Simulation summary

Q: What does r²SCAN give for CoNi3Si2 (Ibam)?
A: The mean interband ε2 from 800 to 2500 nm is 27.